Ba$_{2}$Ca$_{2}$LiZn [Amm2] | LDA (remark: doubtful: it relaxed to a cell whose proportions differ from the given one's by over 8%) | energy of formation 0.0 eV per atom
LaSiTe$_{3}$ [P-31m] | r²SCAN+D3(BJ) (remark: doubtful) | hole mass (harmonic mean over directions) 0.872 m_e